DFT results

compound; space group; case; theory; computed band gap E_g [eV]
ZrTiAs₂; P6₃mc; -; HSE; 0.0
Ti₃SnO₈; P2; -; HSE; 4.0
V4Mo5; C2/m; (110) surface, 11.2 Å film; HSE; 0.0
(010) WHg₂TlF₆ surface; Immm; 7.8-Å-thick slab; HISS; 0.0
(100) Cs₂TeCl₄Br₂ surface; I4/mmm; 15.1-Å-thick slab; HSEsol; 3.2
Rh₃Pt₇; -; (100)-oriented film, approx. thickness: 14 Å, orientation: {110} (parent cubic basis), substitution: Pd for outermost Pt; HSE; 0.0
CaAuSb; P63mc; (10-10) surface, 4.0 Å film; HSE; 0.4
(112̄0) CaHg₂ surface; P6/mmm; 4.9-Å-thick slab; TASK; 0.0